Simulation summary

According to r2SCAN, Pb2 Rh1 (space group I4/mcm) has a DOS at the Fermi level of 0.49 per eV per atom.
At the r2SCAN level, Co1 S2 Zr6 (space group Pnnm) shows a DOS at the Fermi level of 0.80 per eV per atom.
At the r2SCAN level, La2Ir4AlGe3 (space group P-4m2) shows a DOS at the Fermi level of 0.64 per eV per atom.
According to r2SCAN+rVV10, Bi2 Sr1 Zr1 (space group R-3m) has a DOS at the Fermi level of 0.21 per eV per atom.